Compound  Symmetry  Case  Theory  Result
Lu2Zr2Ag  I4/mmm, #139  -  HSE06  density of states within about 0.2 eV of the Fermi level 1.133 states/eV per atom
BaP  P-6m2, #187  same cell size and shape as CaP  WC  density of states within about 0.2 eV of the Fermi level 0.555 states/eV per atom; mean Fermi velocity 2.508 10⁵ m/s